TiMoIr4Ag2 (space group P-4m2, no. 115); SevenNet-0 (machine-learned potential); wavenumber of the lowest-lying optical phonon at the Brillouin zone centre (negative if imaginary): 54.53 1/cm